DFT results

We ran PBEsol on WC-type tantalum(IV) carbide (remark: without LO-TO splitting) and found that its highest-frequency Γ mode without LO–TO splitting is 520 cm⁻¹.
When ZrB<sub>2</sub> (zirconium boride) (P6/mmm) (lattice parameters set to AlB<sub>2</sub> values) is calculated with revPBE (remark: without LO-TO splitting), the highest-frequency Γ mode without LO–TO splitting is 953 cm⁻¹.
We ran PBEsol on a sheet of BiSbTe<sub>3</sub> (remark: without LO-TO splitting) and found that its highest-frequency Γ mode without LO–TO splitting is 170 cm⁻¹.
We ran MACE-MPA-0 (machine-learned potential) on Li2PbSn (P4/mmm) (+1.5% uniaxial strain along [110]) (remark: without LO-TO splitting) and found that its highest-frequency Γ mode without LO–TO splitting is 271 cm⁻¹.
We ran PBE on Cd2SeS (Pmn21) (+0.5% biaxial strain in the (001) plane) (remark: without LO-TO splitting) and found that its highest-frequency Γ mode without LO–TO splitting is 261 cm⁻¹.
When hexagonal trisodium antimonide ((0001) in-plane biaxial strain of -0.8%) is calculated with PBEsol (remark: without LO-TO splitting), the highest-frequency Γ mode without LO–TO splitting is 198 cm⁻¹.
When TiZrS<sub>4</sub> (P-3m1) ((0001) in-plane biaxial strain of -1.2%) is calculated with MACE-MPA-0+D3(BJ) (machine-learned potential) (remark: without LO-TO splitting), the highest-frequency Γ mode without LO–TO splitting is 354 cm⁻¹.
When Al<sub>2</sub>SeS (R3m) is calculated with PET-MAD-S 1.6+D3(BJ) (machine-learned potential) (remark: without LO-TO splitting), the highest-frequency Γ mode without LO–TO splitting is 454 cm⁻¹.
When PbCaLi (P-6m2) is calculated with PBEsol (remark: without LO-TO splitting), the highest-frequency Γ mode without LO–TO splitting is 340 cm⁻¹.
When AlGa<sub>2</sub>N<sub>2</sub>Sb (P3m1) is calculated with PET-MAD-S 1.6 (machine-learned potential) (remark: without LO-TO splitting), the highest-frequency Γ mode without LO–TO splitting is 717 cm⁻¹.
We ran SevenNet-l3i5 (machine-learned potential) on NiRuGdSi<sub>2</sub> (I-4m2) (remark: without LO-TO splitting) and found that its highest-frequency Γ mode without LO–TO splitting is 370 cm⁻¹.
We ran PBE+D3(BJ) on In<sub>2</sub>CuSbS<sub>2</sub> (I-4m2) (remark: without LO-TO splitting) and found that its highest-frequency Γ mode without LO–TO splitting is 283 cm⁻¹.
When TaNb3N4 (Pmm2) is calculated with PET-MAD-S 1.6 (machine-learned potential) (remark: without LO-TO splitting), the highest-frequency Γ mode without LO–TO splitting is 667 cm⁻¹.
We ran SevenNet-0+D3(BJ) (machine-learned potential) on Zr<sub>2</sub>O<sub>3</sub>Se (Pmm2) (remark: without LO-TO splitting) and found that its highest-frequency Γ mode without LO–TO splitting is 749 cm⁻¹.
When CsCaH<sub>3</sub> (caesium calcium hydride) (Pm-3m) ((111) in-plane biaxial strain of -1%) is calculated with r2SCAN+D4 (remark: without LO-TO splitting), the highest-frequency Γ mode without LO–TO splitting is 1054 cm⁻¹.
When NaKCl<sub>2</sub> (R-3m) is calculated with PET-OMAD-S (machine-learned potential) (remark: without LO-TO splitting), the highest-frequency Γ mode without LO–TO splitting is 186 cm⁻¹.